Formula  Case  Method  Remark  Result
Cu(100) + ½ ML Cl (4-fold hollow, c(2×2))  reaction RuO4 → RuO3* + O*, 1.01 nm² surface unit cell, gas-phase pressure of 10 Pa  transition-state theory on optB88-vdW//r²SCAN+rVV10  r2SCAN+rVV10 missed its lab check on sticking probabilities; a higher saddle may lie on the way; other bonds change too; the saddle may be that of another motion; with estimated vibrations  lg(k/s⁻¹) for the reaction starting from the adsorbed state, 250 °C 3.8
amorphous WO3 with 4.1 OH per nm² (a model of tungsten's native oxide), carrying the product of O-H* + Mo(cht)(CO)3 → O-Mo(CO)3(cht·H)*  reaction Mo(CO)3(cht·H)* + H2 → Mo(CO)2(cht·H)(H2)* + CO, 1.46 nm² cell, gas at 10 Pa  transition-state theory on optB88-vdW//r²SCAN+rVV10  not checked against measurements; one patch of a glass that a learned potential made; the precursor's own reaction is doubtful; with estimated vibrations  lg(k/s⁻¹) for the reaction starting from the adsorbed state, 250 °C -1.9
bare W(110)  reaction Si(OH)(OtBu)3 → Si(OH)(OtBu)2* + OtBu* (Si(OH)(OtBu)3 = tris(tert-butoxy)(hydroxy)silane) at a full inhibitor layer of (dimethylamino)trimethylsilane (bound by SiMe3(NMe2) → SiC5H14N* + ½ H2; 2.0 per nm²), 1.48 nm² cell, gas at 10 Pa  transition-state theory on rev-vdW-DF2//r²SCAN+rVV10  not checked against measurements; from a constrained structure, not a true saddle; the inhibitors move aside, over an unknown barrier; with estimated vibrations  lg(k/s⁻¹) for the reaction starting from the adsorbed state, 250 °C -53.4
β-Si3N4(0001) with 6.0 OH and 6.0 NH per nm², carrying the product of O-H* + Ru(cymene)(chd) → O-Ru(cymene)(chd·H)*  reaction Ru(cymene)(chd·H)* + H2 → RuH(cymene)(chd·H)* + H* (with that H on an atom that held the fragment), 1.50 nm² surface unit cell, gas-phase pressure of 10 Pa  transition-state theory on HSE06-D3(BJ)//r²SCAN+rVV10  not checked against measurements; a lower path may exist; the slab has a lower form; with estimated vibrations  lg(k/s⁻¹) for the reaction starting from the adsorbed state, 250 °C 2.1
wurtzite CoO(0001) with 5.7 bridging OH per nm² (a model of cobalt's native oxide)  reaction O-[C6H11]* + MoO2Cl2 → O-MoOCl2(O[C6H11])* at a full inhibitor layer of 3-hexyne (bound by hexyne + H* → C6H11*; 2.8 per nm²), 1.40 nm² cell, gas at 10 Pa  transition-state theory on optB88-vdW//r²SCAN+rVV10  not checked against measurements; an unconfirmed saddle; its electronic state is in doubt; this method nearly closes the oxide's gap; with estimated vibrations  lg(k/s⁻¹) for the reaction starting from the adsorbed state, 400 °C 3.3
pristine Co(0001)  reaction Ru(EtCp)2 → Ru(EtCp)* + EtCp* (Ru(EtCp)2 = bis(ethylcyclopentadienyl)ruthenium) at a full inhibitor layer of acetic acid (bound by AcOH → C2H3O2* + ½ H2; 6.8 per nm²), less one molecule per cell,, 1.47 nm² surface unit cell, gas-phase pressure of 10 Pa  transition-state theory on r²SCAN+rVV10  not checked against measurements; from a constrained structure, not a true saddle; the inhibitors move aside, over an unknown barrier; with estimated vibrations  lg(k/s⁻¹) for the reaction starting from the adsorbed state, 250 °C -29.1
amorphous SiO<sub>2</sub> with 4.1 OH/nm²  reaction O-H* + RuCpEt(CO)2 → O-RuEt(CO)2* + CpH (RuCpEt(CO)2 = dicarbonyl(cyclopentadienyl)(ethyl)ruthenium) at a full inhibitor layer of bis(dimethylamino)dimethylsilane (bound by SiMe2(NMe2)2 + H* → SiC4H12N* + C2H7N; 2.1 per nm²), less one molecule per cell,, 1.45 nm² surface unit cell, gas-phase pressure of 10 Pa  transition-state theory on rev-vdW-DF2//r²SCAN+rVV10  not checked against measurements; one patch of a glass that a learned potential made; the reference layer relaxed to a lower form; the slab has a lower form; with estimated vibrations  lg(k/s⁻¹) for the reaction starting from the adsorbed state, 250 °C -7.5
hydroxylated monoclinic ZrO2(-111), with 4.5 bridging OH per nm², carrying the product of O-H* + MoO2Br2 → O-MoO2Br* + HBr  reaction MoO2Br* + H2 → (MoO2Br·H2)* (with its H-H bond parted), 1.33 nm² cell, gas at 10 Pa  transition-state theory on HSE06-D3(BJ)//r²SCAN+rVV10  not checked against measurements; its electronic state is in doubt; with estimated vibrations  lg(k/s⁻¹) for the reaction starting from the adsorbed state, 250 °C -4.6
amorphous Al2O3 with 7.2 OH per nm²  reaction O-[C6H12BO2]* + MoO2Cl2 → O-MoOCl2(O[C6H12BO2])* at a full inhibitor layer of pinacolborane (bound by HBpin + H* → BC6H12O2* + H2; 2.7 per nm²), less one molecule per cell,, 1.11 nm² cell, gas at 10 Pa  transition-state theory on HSE06-D3(BJ)//r²SCAN+rVV10  not checked against measurements; one patch of a glass that a learned potential made; the slab has a lower form; with estimated vibrations  lg(k/s⁻¹) for the reaction starting from the adsorbed state, 400 °C -4.8
disordered RuO<sub>2</sub> on Ru(0001) with an OH density of 3.8 nm⁻² (ruthenium native-oxide model)  reaction Mo(NMe2)4 → C8H23MoN4* + H* (by C-H scission; Mo(NMe2)4 = tetrakis(dimethylamido)molybdenum), 1.57 nm² surface unit cell, gas-phase pressure of 10 Pa  transition-state theory on optB88-vdW//r²SCAN+rVV10  r2SCAN+rVV10 missed its lab check on sticking probabilities; includes a change of the surface's moments; includes a rearrangement of the surface; its electronic state is in doubt; one patch of a glass that a learned potential made; with estimated vibrations  lg(k/s⁻¹) for the reaction starting from the adsorbed state, 250 °C 5.3
pristine Ru(0001)  reaction [C5H14NSi]* + Hf(OtBu)4 → OtBu* + [C5H14NSi]Hf(OtBu)3* (Hf(OtBu)4 = tetrakis(tert-butoxo)hafnium) at a full inhibitor layer of (dimethylamino)trimethylsilane (bound by SiMe3(NMe2) → SiC5H14N* + ½ H2; 1.9 per nm²), 1.57 nm² surface unit cell, gas-phase pressure of 10 Pa  transition-state theory on optB88-vdW//r²SCAN+rVV10  not checked against measurements; a structure isn't fully relaxed; from a constrained structure, not a true saddle; with estimated vibrations  lg(k/s⁻¹) for the reaction starting from the adsorbed state, 250 °C -13.1
distorted bare cubic TaN(100) surface  reaction Ru(dmbd)(CO)3 → RuC9H10O3* (in which its C bonds to the surface's N; Ru(dmbd)(CO)3 = tricarbonyl(2,3-dimethylbutadiene)ruthenium), 1.54 nm² surface unit cell, gas-phase pressure of 10 Pa  transition-state theory on rev-vdW-DF2//r²SCAN+rVV10  this method missed its lab check on sticking probabilities; a structure isn't fully relaxed; includes a rearrangement of the surface; its electronic state is in doubt; the adsorbed molecule has a nearly broken bond; the ideal slab's distortion is peculiar to this cell; with estimated vibrations  lg(k/s⁻¹) for the reaction starting from the adsorbed state, 250 °C 2.4
pristine TiN(100)  reaction [C5H7N2]* + Ru(tmm)(CO)3 → [C5H7N2]Ru(tmm)(CO)2* + CO (Ru(tmm)(CO)3 = tricarbonyl(trimethylenemethane)ruthenium) at a full inhibitor layer of 1,3-dimethylimidazol-2-ylidene (bound by IMe → C5H7N2* + ½ H2; 3.4 per nm²), 1.78 nm² surface unit cell, gas-phase pressure of 10 Pa  transition-state theory on optB88-vdW//r²SCAN+rVV10  not checked against measurements; from a constrained structure, not a true saddle; its electronic state is in doubt; with estimated vibrations  lg(k/s⁻¹) for the reaction starting from the adsorbed state, 250 °C -27.6
(110)-oriented Mo with a (2×1) superstructure of O in threefold hollows (one O per two surface Mo atoms)  reaction Ru(dmbd)(CO)3 → C9H9O3Ru* + H* (by C-H scission, on the surface's metal atoms; Ru(dmbd)(CO)3 = tricarbonyl(2,3-dimethylbutadiene)ruthenium), 1.12 nm² surface unit cell, gas-phase pressure of 10 Pa  transition-state theory on r²SCAN+rVV10  this method missed its lab check on sticking probabilities; includes a rearrangement of the surface  lg(k/s⁻¹) for the reaction starting from the adsorbed state, 250 °C -2.6
aminated monoclinic HfO2(001), with 3.8 bridging NH2 and 3.8 bridging OH per nm²  reaction O-H* + MoO2Cl2 → O-MoO2Cl* + HCl at a full inhibitor layer of aniline (bound by aniline + NH2* → C6H6N* + NH3; 3.8 per nm²), less one molecule per cell,, 1.06 nm² cell, gas at 10 Pa  transition-state theory on optB88-vdW//r²SCAN+rVV10  not checked against measurements; from a constrained structure, not a true saddle; the slab has a lower form; the true top may be higher; with estimated vibrations  lg(k/s⁻¹) for the reaction starting from the adsorbed state, 400 °C 4.2
a-MoO<sub>3</sub> with 4.1 OH/nm² (Mo native oxide model)  reaction C4H12NOSi* + H2 → C4H13NOSi + H* at a full inhibitor layer of bis(dimethylamino)dimethylsilane (bound by SiMe2(NMe2)2 + H* → SiC4H12N* + C2H7N; 2.0 per nm²), 1.46 nm² surface unit cell, gas-phase pressure of 10 Pa  transition-state theory on rev-vdW-DF2//r²SCAN+rVV10  r2SCAN+rVV10 missed its lab check on layers' densities and losses; one patch of a glass that a learned potential made; with estimated vibrations  lg(k/s⁻¹) for the reaction starting from the adsorbed state, 250 °C -6.7